1. tetragonal CaCrNiAs2 in #119: r2SCAN cell volume per atom 18.2 Å^3/atom
2. Ba6Ag3Au in P21/m: r2SCAN cell volume per atom 42.7 Å^3/atom